DFT results

amorphous InGaZnO4 of low density (4.75 g/cm³), O atom (bonded to 3 In at 2.11 to 2.26 Å), defect-free, quenched sample 1; HSE06 on r2SCAN geometries (remark: such values missed their lab check; a learned potential made the glass); quadrupole coupling C_Q of ¹⁷O 3.82 MHz